DFT (r2SCAN) run on hexagonal Rb₆ICl₅ (P-62m) (remark: doubtful) finished: hole effective mass (harmonic mean over directions) = 3.682 m_0
DFT (r2SCAN) run on monoclinic Mg₄ZnO₅ (C2/m) finished: hole effective mass (harmonic mean over directions) = 1.249 m_0
GLLB-SC run on cubic rubidium hexafluorogermanate (remark: doubtful: the pseudopotential, basis or grid may have caused an error) finished: hole effective mass (harmonic mean over directions) = 1.121 m_0
MS2 run on BaMgSe2 (R3m) finished: hole effective mass (harmonic mean over directions) = 0.394 m_0
DFT (LDA) run on rhombohedral K₂PbHgCl₆ (R3) finished: hole effective mass (harmonic mean over directions) = 0.737 m_0
AM05 run on monoclinic Lu₂Ga₂SiGe₃O₁₄ (C2/m) finished: hole effective mass (harmonic mean over directions) = 1.492 m_0
LDA (VWN) run on half-Heusler HfCoBi finished: hole effective mass (harmonic mean over directions) = 0.374 m_0
DFT (r2SCAN) run on trigonal NaRhS₂ (P-3m1) finished: hole effective mass (harmonic mean over directions) = 1.338 m_0
DFT (r2SCAN) run on triclinic Na₂YAgI₂Br₄ (P1) finished: hole effective mass (harmonic mean over directions) = 1.329 m_0, arithmetic mean of the Voigt and Reuss shear moduli = 6.57 GPa, Hill Young's modulus EH = 17.47 GPa, max. Γ phonon freq. (computed cell) = 199.5 1/cm, isotropic Poisson ratio (VRH) = 0.331, longitudinal wave velocity of the polycrystalline aggregate = 2.531 km s⁻¹
vdW-DF2 run on trigonal HfMo₂O₈ (hafnium molybdate) (P-3m1) (remark: doubtful) finished: hole effective mass (harmonic mean over directions) = 3.942 m_0
TASK run on monoclinic SrCd₂C₃N₆ (C2/m) finished: hole effective mass (harmonic mean over directions) = 1.276 m_0
r²SCAN+rVV10+SOC run on tetragonal MgHg₂ZnTe₄ (P-4m2) finished: hole effective mass (harmonic mean over directions) = 0.117 m_0
DFT (r2SCAN) run on orthorhombic HfGeO₄ (hafnium germanate) (Cmmm) finished: hole effective mass (harmonic mean over directions) = 1.659 m_0, arithmetic mean of the Voigt and Reuss shear moduli = 125.8 GPa, Hill Young's modulus EH = 321.5 GPa, isotropic Poisson ratio (VRH) = 0.278, longitudinal wave velocity of the polycrystalline aggregate = 7.154 km s⁻¹
mBEEF run on GaTaO4 (F-43m) (remark: doubtful) finished: hole effective mass (harmonic mean over directions) = 3.835 m_0
DFT-PBEsol run on triclinic AgSnI₃ (P1) (remark: doubtful) finished: hole effective mass (harmonic mean over directions) = 0.637 m_0
revTPSS run on orthorhombic ScGaAl₃N₅ (Imm2) finished: hole effective mass (harmonic mean over directions) = 1.000 m_0
MVS run on cubic Rb₄HCl₃ (Pm-3m) finished: hole effective mass (harmonic mean over directions) = 2.083 m_0
BEEF-vdW run on tetragonal HfTi₂Pt₄As₄ (I-42m) finished: hole effective mass (harmonic mean over directions) = 0.460 m_0
DFT (r2SCAN) run on monoclinic Na₃BiSb₂Te₆ (C2/m) (remark: doubtful) finished: hole effective mass (harmonic mean over directions) = 0.517 m_0
DFT (LDA) run on tetragonal Na₂SrAsF (P4/mmm) finished: hole effective mass (harmonic mean over directions) = 0.290 m_0, arithmetic mean of the Voigt and Reuss shear moduli = 33.85 GPa, Hill Young's modulus EH = 81.55 GPa, elastic constant C11 = 105.0 GPa, elastic constant C12 = 23.49 GPa
DFT (r2SCAN) run on rhombohedral LuCoH₆ (R-3m) finished: hole effective mass (harmonic mean over directions) = 0.338 m_0
DFT-PBEsol run on SrHfAs2O8 (P-3m1) finished: hole effective mass (harmonic mean over directions) = 2.272 m_0, arithmetic mean of the Voigt and Reuss shear moduli = 36.82 GPa, Hill Young's modulus EH = 94.46 GPa, elastic constant C11 = 156.4 GPa, elastic constant C12 = 78.55 GPa
DFT-PBEsol run on SrZnC2N4 (Cmcm) finished: hole effective mass (harmonic mean over directions) = 1.572 m_0, arithmetic mean of the Voigt and Reuss shear moduli = 18.95 GPa, Hill Young's modulus EH = 52.28 GPa, isotropic Poisson ratio (VRH) = 0.379, longitudinal wave velocity of the polycrystalline aggregate = 5.326 km s⁻¹, S-wave velocity of the polycrystalline material = 2.349 km s⁻¹
DFT (r2SCAN) run on Ca2SbBr (R-3m) finished: hole effective mass (harmonic mean over directions) = 0.520 m_0
r²SCAN+D3(BJ)-ATM run on monoclinic Na₂La₂Se₃S (Cm) finished: hole effective mass (harmonic mean over directions) = 1.426 m_0
HLE17 run on cubic Rb₂MgCdF₆ (Fm-3m) (remark: doubtful) finished: hole effective mass (harmonic mean over directions) = 3.961 m_0
DFT (r2SCAN) run on orthorhombic Cs₄Zn₄AsP₃ (Imm2) finished: hole effective mass (harmonic mean over directions) = 0.209 m_0, max. Γ phonon freq. (computed cell) = 329.2 1/cm, mixing enthalpy with respect to P63/mmc CsZnP and P63/mmc CsZnAs = 2.643 meV per atom
DFT-PBEsol run on rhombohedral Al₂AsP (R3m) finished: hole effective mass (harmonic mean over directions) = 0.309 m_0, arithmetic mean of the Voigt and Reuss shear moduli = 42.53 GPa, Hill Young's modulus EH = 108.2 GPa, elastic constant C11 = 144.3 GPa, elastic constant C12 = 51.17 GPa
PBEsol+D3 run on rhombohedral Cs₃Cu₃As₂ (R-3m) finished: hole effective mass (harmonic mean over directions) = 0.913 m_0
DFT-PBEsol run on tetragonal CsRbCa₂As₂ (P4mm) finished: hole effective mass (harmonic mean over directions) = 0.793 m_0, arithmetic mean of the Voigt and Reuss shear moduli = 11.06 GPa, Hill Young's modulus EH = 28.50 GPa, elastic constant C11 = 46.35 GPa, elastic constant C12 = 6.31 GPa
MS1 run on Mg4SnSe5 (Immm) finished: hole effective mass (harmonic mean over directions) = 0.200 m_0
BEEF-vdW run on triclinic Cd₅STe₃Se (P1) finished: hole effective mass (harmonic mean over directions) = 0.164 m_0, mixing enthalpy with respect to I-4 Cd₅STe₄ and I-4 Cd₅SSe₄ = 3.984 meV per atom